Simulation summary

formula	symmetry	functional	result
Li4MnTi3S8	R-3m	r2SCAN	average net Bader charge per Li atom 0.90 e; average net Bader charge per Mn atom 1.29 e; average net Bader charge per Ti atom 1.79 e; average net Bader charge per S atom -1.29 e
SrCa2Zn2	Cmmm	r2SCAN	average net Bader charge per Ca atom 1.07 e; average net Bader charge per Zn atom -1.38 e
MgPd14Sn	P4/mmm	r2SCAN	average net Bader charge per Mg atom 1.62 e; average net Bader charge per Pd atom -0.18 e; average net Bader charge per Sn atom 0.93 e
Fe3Rh4Al	Pmmm	r2SCAN	average net Bader charge per Fe atom 0.68 e; average net Bader charge per Rh atom -1.01 e; average net Bader charge per Al atom 2.01 e
ScHfAs2	R-3m	r2SCAN	average net Bader charge per Sc atom 1.63 e; average net Bader charge per Hf atom 1.79 e; average net Bader charge per As atom -1.71 e
Cs6HBr5	C2/m	r2SCAN+rVV10	average net Bader charge per Cs atom 0.82 e; average net Bader charge per H atom -0.78 e; average net Bader charge per Br atom -0.83 e
Mn2RuTe6	P-31m	r2SCAN+rVV10	average net Bader charge per Mn atom 0.81 e; average net Bader charge per Ru atom -0.01 e; average net Bader charge per Te atom -0.27 e
Hf2MoSb	P4/mmm	r2SCAN	average net Bader charge per Hf atom 1.09 e; average net Bader charge per Mo atom -0.94 e; average net Bader charge per Sb atom -1.24 e
PrMoO4Br	P-1	r2SCAN	average net Bader charge per Pr atom 2.29 e; average net Bader charge per Mo atom 2.76 e; average net Bader charge per O atom -1.08 e; average net Bader charge per Br atom -0.71 e
Cs2Sn2Se5	C2/c	r2SCAN+rVV10	average net Bader charge per Cs atom 0.79 e; average net Bader charge per Sn atom 1.28 e; average net Bader charge per Se atom -0.83 e
YAgAu2Al2	P-3m1	r2SCAN	average net Bader charge per Y atom 1.82 e; average net Bader charge per Ag atom -0.42 e; average net Bader charge per Au atom -2.28 e; average net Bader charge per Al atom 1.58 e
Co2AuSi4	R-3m	r2SCAN	average net Bader charge per Co atom -0.98 e; average net Bader charge per Au atom -0.53 e; average net Bader charge per Si atom 0.62 e
ErCoGe	Pnma	r2SCAN	average net Bader charge per Er atom 1.52 e; average net Bader charge per Co atom -0.51 e; average net Bader charge per Ge atom -1.01 e
Np2I8Br	P1	r2SCAN+rVV10	average net Bader charge per Np atom 1.92 e; average net Bader charge per I atom -0.40 e; average net Bader charge per Br atom -0.63 e
Sc3PdZn2	P-3m1	r2SCAN	average net Bader charge per Sc atom 1.51 e; average net Bader charge per Pd atom -1.97 e; average net Bader charge per Zn atom -1.28 e
Na2RaSnS4	I-42m	r2SCAN+rVV10	average net Bader charge per Na atom 0.85 e; average net Bader charge per Ra atom 1.55 e; average net Bader charge per Sn atom 1.60 e; average net Bader charge per S atom -1.21 e
Ba8BiP4	F-43m	r2SCAN+rVV10	average net Bader charge per Ba atom 1.25 e; average net Bader charge per Bi atom -1.90 e; average net Bader charge per P atom -1.92 e
TaW2Mo3	P4/mmm	r2SCAN	average net Bader charge per Ta atom 0.63 e; average net Bader charge per W atom -0.09 e; average net Bader charge per Mo atom -0.15 e
Ti5Si2C3 MAX phase	-	r2SCAN	average net Bader charge per Ti atom 1.59 e; average net Bader charge per Si atom -1.06 e; average net Bader charge per C atom -1.94 e
LaCo2As2	I4/mmm	r2SCAN	average net Bader charge per La atom 1.53 e; average net Bader charge per Co atom 0.01 e; average net Bader charge per As atom -0.77 e
Zr10Sn3Bi3	P-62m	r2SCAN	average net Bader charge per Zr atom 1.01 e; average net Bader charge per Sn atom -1.74 e; average net Bader charge per Bi atom -1.61 e
Zr3AsN	Cmcm	r2SCAN	average net Bader charge per Zr atom 1.28 e; average net Bader charge per As atom -1.89 e; average net Bader charge per N atom -1.94 e
C24H16HgMn2N4S6Sb2	P-1	r2SCAN+rVV10	average net Bader charge per N atom -1.35 e; average net Bader charge per H atom 0.09 e; average net Bader charge per Mn atom 1.35 e; average net Bader charge per Hg atom 0.59 e; average net Bader charge per C atom 0.17 e; average net Bader charge per Sb atom 1.17 e
Ti2TeS2	P2_1/m	r2SCAN	average net Bader charge per Ti atom 1.57 e; average net Bader charge per Te atom -0.70 e; average net Bader charge per S atom -1.22 e